DFT results

Within DFT-r2SCAN, Al at an interstitial site ($\mathrm{Al_{i}}$) in bixbyite yttrium oxide (in the lowest form on its migration path) (remark: not checked against measurements) is found to have a minimum principal component of the elastic dipole tensor, charge state +3, Fermi level at the valence band maximum (positive for expansion) of 13.5 eV, an intermediate principal value of the elastic dipole tensor (positive = expansive) for charge state +3, Fermi level at the VBM of 14.8 eV and a maximum principal elastic dipole, charge +3, E$_{F}$ − E$_{VBM}$ = 0 (positive for expansion) of 17.8 eV.
Within DD-r2SCAN, a pair made of N at the O position and Cu at an interstitial site ($\mathrm{N_{O}}$–$\mathrm{Cu_{i}}$) in monoclinic hafnium oxide (P2$_{1}$/c, no. 14) (in its lowest form at each charge) (remark: the supercell may bias an open shell's anisotropy; not checked against measurements) is found to have a minimum principal component of the elastic dipole tensor, charge state +1, Fermi level at the valence band maximum (positive for expansion) of 1.6 eV, an intermediate principal value of the elastic dipole tensor (positive = expansive) for charge state +1, Fermi level at the VBM of 9.5 eV and a maximum principal elastic dipole, charge +1, E$_{F}$ − E$_{VBM}$ = 0 (positive for expansion) of 15.9 eV.
Within DFT-r2SCAN, a pair made of Al at the Hf position and N at the O position ($\mathrm{Al_{Hf}}$–$\mathrm{N_{O}}$) in HZO (Pc, no. 7) (an ordered alloy, in its lowest form at each charge) (remark: the pair may not be bound; not checked against measurements) is found to have a minimum principal component of the elastic dipole tensor, charge state -2, Fermi level at the valence band maximum (positive for expansion) of -4.2 eV, an intermediate principal value of the elastic dipole tensor (positive = expansive) for charge state -2, Fermi level at the VBM of -1.3 eV and a maximum principal elastic dipole, charge -2, E$_{F}$ − E$_{VBM}$ = 0 (positive for expansion) of 8.1 eV.
Interstitial F in wurtzite BeO (P63mc) (in the lowest form on its migration path) was studied in DFT-HSE06 (remark: a rival form or path lies close; not checked against measurements), where its minimum principal component of the elastic dipole tensor, charge state -1, Fermi level at the valence band maximum (positive for expansion) equals 17.2 eV, its intermediate principal value of the elastic dipole tensor (positive = expansive) for charge state -1, Fermi level at the VBM equals 19.8 eV and its maximum principal elastic dipole, charge -1, E$_{F}$ − E$_{VBM}$ = 0 (positive for expansion) equals 19.8 eV.
Within DFT-r2SCAN, B on C's site next to a vacancy of C in C (Fd-3m) (in its lowest form at each charge) is found to have a minimum principal component of the elastic dipole tensor, charge state +1, Fermi level at the valence band maximum (positive for expansion) of 0.0 eV, an intermediate principal value of the elastic dipole tensor (positive = expansive) for charge state +1, Fermi level at the VBM of 6.9 eV and a maximum principal elastic dipole, charge +1, E$_{F}$ − E$_{VBM}$ = 0 (positive for expansion) of 6.9 eV.
Ni at the Ti position ($\mathrm{Ni_{Ti}}$) in anatase titanium dioxide (in its lowest form at each charge) was studied in DD-r2SCAN (remark: the supercell may bias an open shell's anisotropy; not checked against measurements), where its minimum principal component of the elastic dipole tensor, charge state -1, Fermi level at the valence band maximum (positive for expansion) equals -5.4 eV, its intermediate principal value of the elastic dipole tensor (positive = expansive) for charge state -1, Fermi level at the VBM equals 1.7 eV and its maximum principal elastic dipole, charge -1, E$_{F}$ − E$_{VBM}$ = 0 (positive for expansion) equals 1.7 eV.
Interstitial H in fluorite-type CoSi2 (Fm-3m) (in the lowest form on its migration path) was studied in DFT-PBEsol (remark: not checked against measurements), where its lowest eigenvalue of the elastic dipole tensor (positive for lattice expansion) equals 0.2 eV, its second-largest principal component of the elastic dipole tensor (positive if the defect expands the lattice) equals 4.2 eV and its largest principal value of the elastic dipole tensor (positive for lattice expansion) equals 4.2 eV.
Ge at an interstitial site ($\mathrm{Ge_{i}}$) in sinoite (disilicon dinitride oxide) (in the lowest form on its migration path) was studied in DFT-HSE06 (remark: not checked against measurements), where its minimum principal component of the elastic dipole tensor, charge state +2, Fermi level at the valence band maximum (positive for expansion) equals -3.9 eV, its intermediate principal value of the elastic dipole tensor (positive = expansive) for charge state +2, Fermi level at the VBM equals -1.7 eV and its maximum principal elastic dipole, charge +2, E$_{F}$ − E$_{VBM}$ = 0 (positive for expansion) equals 3.9 eV.
A pair made of B at the Si position and H at an interstitial site ($\mathrm{B_{Si}}$–$\mathrm{H_{i}}$) in 4H-silicon carbide (P6$_{3}$mc, no. 186) (in its lowest form at each charge) was studied in DFT-r2SCAN (remark: not checked against measurements), where its minimum principal component of the elastic dipole tensor for q = 0 (positive = expansive) equals -8.0 eV, its second-largest principal component of the elastic dipole tensor for charge state 0 (positive if the defect expands the lattice) equals -8.0 eV and its largest eigenvalue of the defect force-dipole tensor at charge 0 (positive when the defect expands the lattice) equals 10.0 eV.
A pair made of B at the Si position and a missing O atom ($\mathrm{B_{Si}}$–$\mathrm{V_{O}}$) in hafnium silicate (I4$_{1}$/amd, no. 141) (in its lowest form at each charge) was studied in DD-r2SCAN (remark: not checked against measurements), where its minimum principal component of the elastic dipole tensor, charge state +1, Fermi level at the valence band maximum (positive for expansion) equals -12.8 eV, its intermediate principal value of the elastic dipole tensor (positive = expansive) for charge state +1, Fermi level at the VBM equals -11.2 eV and its maximum principal elastic dipole, charge +1, E$_{F}$ − E$_{VBM}$ = 0 (positive for expansion) equals -0.3 eV.
K at the Ga position ($\mathrm{K_{Ga}}$) in gallium nitride (in its lowest form at each charge) was studied in DD-r2SCAN (remark: the spin is unsure; not checked against measurements), where its minimum principal component of the elastic dipole tensor for q = 0 (positive = expansive) equals 17.8 eV, its second-largest principal component of the elastic dipole tensor for charge state 0 (positive if the defect expands the lattice) equals 20.5 eV and its largest eigenvalue of the defect force-dipole tensor at charge 0 (positive when the defect expands the lattice) equals 20.7 eV.
Si at an interstitial site ($\mathrm{Si_{i}}$) in aluminum nitride (in the lowest form on its migration path) was studied in DFT-r2SCAN (remark: a rival form or path lies close; not checked against measurements), where its minimum principal component of the elastic dipole tensor for q = 0 (positive = expansive) equals 24.9 eV, its second-largest principal component of the elastic dipole tensor for charge state 0 (positive if the defect expands the lattice) equals 28.3 eV and its largest eigenvalue of the defect force-dipole tensor at charge 0 (positive when the defect expands the lattice) equals 35.6 eV.
Nb at the Al position ($\mathrm{Nb_{Al}}$) in sapphire (alumina) (in its lowest form at each charge) was studied in DD-r2SCAN (remark: the supercell may bias an open shell's anisotropy; not checked against measurements), where its minimum principal component of the elastic dipole tensor for q = 0 (positive = expansive) equals 16.0 eV, its second-largest principal component of the elastic dipole tensor for charge state 0 (positive if the defect expands the lattice) equals 19.6 eV and its largest eigenvalue of the defect force-dipole tensor at charge 0 (positive when the defect expands the lattice) equals 19.6 eV.
Nb on Cu's site in theta-CuAl2 (I4/mcm) was studied in RPBE (remark: not checked against measurements), where its lowest eigenvalue of the elastic dipole tensor (positive for lattice expansion) equals 7.9 eV, its second-largest principal component of the elastic dipole tensor (positive if the defect expands the lattice) equals 7.9 eV and its largest principal value of the elastic dipole tensor (positive for lattice expansion) equals 9.1 eV.
A pair made of As at a substitutional site and F at an interstitial site ($\mathrm{As_{Ge}}$–$\mathrm{F_{i}}$) in germanium (in its lowest form at each charge) was studied in DFT-r2SCAN, where its minimum principal component of the elastic dipole tensor for q = 0 (positive = expansive) equals 3.9 eV, its second-largest principal component of the elastic dipole tensor for charge state 0 (positive if the defect expands the lattice) equals 3.9 eV and its largest eigenvalue of the defect force-dipole tensor at charge 0 (positive when the defect expands the lattice) equals 4.8 eV.
Within DFT-r2SCAN, Ga at the Mo position ($\mathrm{Ga_{Mo}}$) in alpha-molybdenum disilicide (remark: not checked against measurements) is found to have a lowest eigenvalue of the elastic dipole tensor (positive for lattice expansion) of -2.6 eV, a second-largest principal component of the elastic dipole tensor (positive if the defect expands the lattice) of 10.5 eV and a largest principal value of the elastic dipole tensor (positive for lattice expansion) of 10.5 eV.
B at the Si position ($\mathrm{B_{Si}}$) in FeSi-type cobalt monosilicide was studied in DFT-r2SCAN (remark: not checked against measurements), where its lowest eigenvalue of the elastic dipole tensor (positive for lattice expansion) equals -7.2 eV, its second-largest principal component of the elastic dipole tensor (positive if the defect expands the lattice) equals -4.2 eV and its largest principal value of the elastic dipole tensor (positive for lattice expansion) equals -4.2 eV.
Within DFT-r2SCAN, a pair made of Ge at the Si position and a missing Si atom ($\mathrm{Ge_{Si}}$–$\mathrm{V_{Si}}$) in C54-titanium disilicide (in the lowest form on its migration path) (remark: a rival form or path lies close; not checked against measurements) is found to have a lowest eigenvalue of the elastic dipole tensor (positive for lattice expansion) of 0.8 eV, a second-largest principal component of the elastic dipole tensor (positive if the defect expands the lattice) of 1.2 eV and a largest principal value of the elastic dipole tensor (positive for lattice expansion) of 3.9 eV.
Within RPBE, C at an interstitial site ($\mathrm{C_{i}}$) in hcp cobalt (in the lowest form on its migration path) (remark: this method missed its lab check) is found to have a lowest eigenvalue of the elastic dipole tensor (positive for lattice expansion) of 8.1 eV, a second-largest principal component of the elastic dipole tensor (positive if the defect expands the lattice) of 8.8 eV and a largest principal value of the elastic dipole tensor (positive for lattice expansion) of 8.8 eV.
Within DFT-r2SCAN, a pair made of Si at the Ga position and a missing Ga atom ($\mathrm{Si_{Ga}}$–$\mathrm{V_{Ga}}$) in beta-gallium oxide (in its lowest form at each charge) (remark: not checked against measurements) is found to have a minimum principal component of the elastic dipole tensor, charge state -2, Fermi level at the valence band maximum (positive for expansion) of -20.9 eV, an intermediate principal value of the elastic dipole tensor (positive = expansive) for charge state -2, Fermi level at the VBM of -0.7 eV and a maximum principal elastic dipole, charge -2, E$_{F}$ − E$_{VBM}$ = 0 (positive for expansion) of 2.5 eV.
Be at the Si position ($\mathrm{Be_{Si}}$) in α-quartz silica (in its lowest form at each charge) was studied in DD-r2SCAN (remark: the spin is unsure; depends on the cell's size; not checked against measurements), where its minimum principal component of the elastic dipole tensor for q = 0 (positive = expansive) equals -9.2 eV, its second-largest principal component of the elastic dipole tensor for charge state 0 (positive if the defect expands the lattice) equals 4.6 eV and its largest eigenvalue of the defect force-dipole tensor at charge 0 (positive when the defect expands the lattice) equals 9.9 eV.
Within DD-r2SCAN, O at the As position ($\mathrm{O_{As}}$) in gallium arsenide (in its lowest form at each charge) is found to have a minimum principal component of the elastic dipole tensor, charge state +1, Fermi level at the valence band maximum (positive for expansion) of -10.0 eV, an intermediate principal value of the elastic dipole tensor (positive = expansive) for charge state +1, Fermi level at the VBM of -10.0 eV and a maximum principal elastic dipole, charge +1, E$_{F}$ − E$_{VBM}$ = 0 (positive for expansion) of 1.1 eV.
The divacancy ($\mathrm{V_{Si}}$–$\mathrm{V_{Si}}$) in silicon (in its lowest form at each charge) was studied in DFT-r2SCAN, where its minimum principal component of the elastic dipole tensor, charge state +1, Fermi level at the valence band maximum (positive for expansion) equals -31.6 eV, its intermediate principal value of the elastic dipole tensor (positive = expansive) for charge state +1, Fermi level at the VBM equals -8.7 eV and its maximum principal elastic dipole, charge +1, E$_{F}$ − E$_{VBM}$ = 0 (positive for expansion) equals 0.1 eV.
Within DFT-PBEsol, a Co-vacancy complex ($\mathrm{Co_{Nb}}$–$\mathrm{V_{Nb}}$) in niobium (in the lowest form on its migration path) (remark: this method missed its lab check) is found to have a lowest eigenvalue of the elastic dipole tensor (positive for lattice expansion) of -19.0 eV, a second-largest principal component of the elastic dipole tensor (positive if the defect expands the lattice) of -19.0 eV and a largest principal value of the elastic dipole tensor (positive for lattice expansion) of -17.0 eV.
Mn at the B position ($\mathrm{Mn_{B}}$) in boron nitride (F-43m, no. 216) (in its lowest form at each charge) was studied in DD-r2SCAN (remark: the spin is unsure; not checked against measurements), where its minimum principal component of the elastic dipole tensor, charge state +1, Fermi level at the valence band maximum (positive for expansion) equals 20.1 eV, its intermediate principal value of the elastic dipole tensor (positive = expansive) for charge state +1, Fermi level at the VBM equals 20.1 eV and its maximum principal elastic dipole, charge +1, E$_{F}$ − E$_{VBM}$ = 0 (positive for expansion) equals 23.5 eV.
Within DFT-r2SCAN, a pair made of P at the N position and a missing N atom ($\mathrm{P_{N}}$–$\mathrm{V_{N}}$) in beta-silicon nitride (P6$_{3}$/m, no. 176) (in the lowest form on its migration path) (remark: a rival form or path lies close; not checked against measurements) is found to have a minimum principal component of the elastic dipole tensor, charge state +1, Fermi level at the valence band maximum (positive for expansion) of -3.1 eV, an intermediate principal value of the elastic dipole tensor (positive = expansive) for charge state +1, Fermi level at the VBM of 16.3 eV and a maximum principal elastic dipole, charge +1, E$_{F}$ − E$_{VBM}$ = 0 (positive for expansion) of 27.9 eV.
Within DFT-PBEsol, a pair made of O at the N position and a missing N atom ($\mathrm{O_{N}}$–$\mathrm{V_{N}}$) in theta-tantalum nitride (P-6m2, no. 187) (in the lowest form on its migration path) (remark: a rival form or path lies close; not checked against measurements) is found to have a lowest eigenvalue of the elastic dipole tensor (positive for lattice expansion) of -1.5 eV, a second-largest principal component of the elastic dipole tensor (positive if the defect expands the lattice) of -1.5 eV and a largest principal value of the elastic dipole tensor (positive for lattice expansion) of 3.4 eV.
Ga on Zr's site in monoclinic ZrO2 (P21/c) (in its lowest form at each charge) was studied in DD-r2SCAN (remark: not checked against measurements), where its minimum principal component of the elastic dipole tensor, charge state -1, Fermi level at the valence band maximum (positive for expansion) equals -10.9 eV, its intermediate principal value of the elastic dipole tensor (positive = expansive) for charge state -1, Fermi level at the VBM equals -2.1 eV and its maximum principal elastic dipole, charge -1, E$_{F}$ − E$_{VBM}$ = 0 (positive for expansion) equals 1.4 eV.
N at the O position ($\mathrm{N_{O}}$) in rutile germanium dioxide (in its lowest form at each charge) was studied in DD-r2SCAN (remark: not checked against measurements), where its minimum principal component of the elastic dipole tensor, charge state -1, Fermi level at the valence band maximum (positive for expansion) equals 2.8 eV, its intermediate principal value of the elastic dipole tensor (positive = expansive) for charge state -1, Fermi level at the VBM equals 5.2 eV and its maximum principal elastic dipole, charge -1, E$_{F}$ − E$_{VBM}$ = 0 (positive for expansion) equals 6.8 eV.
Within DFT-HSE06, Ir at the Ga position ($\mathrm{Ir_{Ga}}$) in IGZO (P2/m, no. 10) (with its cations ordered, in its lowest form at each charge) (remark: the supercell may bias an open shell's anisotropy; not checked against measurements) is found to have a minimum principal component of the elastic dipole tensor for q = 0 (positive = expansive) of 4.4 eV, a second-largest principal component of the elastic dipole tensor for charge state 0 (positive if the defect expands the lattice) of 6.0 eV and a largest eigenvalue of the defect force-dipole tensor at charge 0 (positive when the defect expands the lattice) of 9.6 eV.
Within DD-r2SCAN, vanadium at the In position in cubic indium oxide (in its lowest form at each charge) (remark: the supercell may bias an open shell's anisotropy; not checked against measurements) is found to have a minimum principal component of the elastic dipole tensor, charge state +1, Fermi level at the valence band maximum (positive for expansion) of -10.9 eV, an intermediate principal value of the elastic dipole tensor (positive = expansive) for charge state +1, Fermi level at the VBM of -10.3 eV and a maximum principal elastic dipole, charge +1, E$_{F}$ − E$_{VBM}$ = 0 (positive for expansion) of -8.6 eV.
Within DFT-r2SCAN, Co at a substitutional site ($\mathrm{Co_{Ru}}$) in ruthenium (remark: the same calculation in PBEsol missed its lab check) is found to have a lowest eigenvalue of the elastic dipole tensor (positive for lattice expansion) of -5.1 eV, a second-largest principal component of the elastic dipole tensor (positive if the defect expands the lattice) of -4.9 eV and a largest principal value of the elastic dipole tensor (positive for lattice expansion) of -4.9 eV.